{"formula": "Sc2Ni2Sn intermetallic", "sg": "Cmmm, #65", "xc": "r2SCAN", "DOS(EF) [per eV per atom]": 0.60}